r2SCAN+rVV10 gives HgIn₂Te₂ (space group P2₁/m) a Hg-site V_zz of 22.7 ×10²¹ V/m², an asymmetry parameter η of the Hg EFG tensor of 0.46, a magnitude of the Hg quadrupole coupling constant of 213 MHz and a max. NQR freq. (Hg) of 110 MHz.
DFT-r2SCAN gives Cr₂Rh₅Ir (space group Amm2) an Ir-site V_zz of 2.62 ×10²¹ V/m², an asymmetry parameter η of the Ir EFG tensor of 0.44, a magnitude of the Ir quadrupole coupling constant of 51.8 MHz and a max. NQR freq. (Ir) of 26.7 MHz.
DFT-r2SCAN predicts that La₅Au₂Zn (space group I4/mcm) has an Au-site V_zz of 10.0 ×10²¹ V/m², an asymmetry parameter η of the Au EFG tensor of 0.73, a magnitude of the Au quadrupole coupling constant of 133 MHz and a max. NQR freq. (Au) of 72.0 MHz.
DFT-r2SCAN gives La₃PtAg (space group P-1) a Pt-site V_zz of 16.0 ×10²¹ V/m² and an asymmetry parameter η of the Pt EFG tensor of 0.15.
DFT-r2SCAN predicts that BaCa₂MgPt (space group P4/mmm) has a Ca-site V_zz of -5.75 ×10²¹ V/m², an asymmetry parameter η of the Ca EFG tensor of 0.01, a magnitude of the Ca quadrupole coupling constant of 5.67 MHz and a max. NQR freq. (Ca) of 1.21 MHz.
DFT-r2SCAN gives AuGeAs₂ (space group I-42d) an Au-site V_zz of 8.85 ×10²¹ V/m², an asymmetry parameter η of the Au EFG tensor of 0.00, a magnitude of the Au quadrupole coupling constant of 117 MHz and a max. NQR freq. (Au) of 58.6 MHz.
DFT-r2SCAN predicts that AgAuGa2S4 (space group I-4) has an Au-site V_zz of 10.1 ×10²¹ V/m², an asymmetry parameter η of the Au EFG tensor of 0.00, a magnitude of the Au quadrupole coupling constant of 134 MHz and a max. NQR freq. (Au) of 67.0 MHz.
DFT-r2SCAN predicts that NiPd₅P (space group P4/mmm) has a Ni-site V_zz of 3.16 ×10²¹ V/m², an asymmetry parameter η of the Ni EFG tensor of 0.17, a magnitude of the Ni quadrupole coupling constant of 12.4 MHz, a max. NQR freq. (Ni) of 6.21 MHz, a P-site V_zz of -0.87 ×10²¹ V/m² and an asymmetry parameter η of the P EFG tensor of 0.42.
DFT-r2SCAN predicts that ScRhIr6 (space group Fm-3m) has an Ir-site V_zz of 6.26 ×10²¹ V/m², an asymmetry parameter η of the Ir EFG tensor of 0.95, a magnitude of the Ir quadrupole coupling constant of 124 MHz and a max. NQR freq. (Ir) of 70.4 MHz.
DFT-r2SCAN predicts that Rh₂Ir₂Cu (space group P-3m1) has an Ir-site V_zz of 3.00 ×10²¹ V/m², an asymmetry parameter η of the Ir EFG tensor of 0.00, a magnitude of the Ir quadrupole coupling constant of 59.2 MHz and a max. NQR freq. (Ir) of 29.6 MHz.
DFT-r2SCAN gives Ag₁₄AuAs (space group Amm2) an Au-site V_zz of -6.02 ×10²¹ V/m², an asymmetry parameter η of the Au EFG tensor of 0.33, a magnitude of the Au quadrupole coupling constant of 79.6 MHz and a max. NQR freq. (Au) of 40.5 MHz.
DFT-r2SCAN gives Co₃Pt (space group Pmmn) a Pt-site V_zz of -0.91 ×10²¹ V/m² and an asymmetry parameter η of the Pt EFG tensor of 0.37.
DFT-r2SCAN predicts that Pd₅Pt₂Zn₄ (space group C2/m) has a Pt-site V_zz of -7.85 ×10²¹ V/m² and an asymmetry parameter η of the Pt EFG tensor of 0.22.
r2SCAN+U predicts that pyrochlore Hg₂Mn₂SF₆ has a Hg-site V_zz of -47.8 ×10²¹ V/m², an asymmetry parameter η of the Hg EFG tensor of 0.00, a magnitude of the Hg quadrupole coupling constant of 447 MHz and a max. NQR freq. (Hg) of 224 MHz.
DFT-r2SCAN predicts that Y₂Fe₂RhIr₂B₄ (space group Fmmm) has an Ir-site V_zz of 23.4 ×10²¹ V/m², an asymmetry parameter η of the Ir EFG tensor of 0.05, a magnitude of the Ir quadrupole coupling constant of 463 MHz and a max. NQR freq. (Ir) of 231 MHz.
DFT-r2SCAN gives Pd6PtZn (space group P4/mmm) a Pt-site V_zz of 3.40 ×10²¹ V/m² and an asymmetry parameter η of the Pt EFG tensor of 0.00.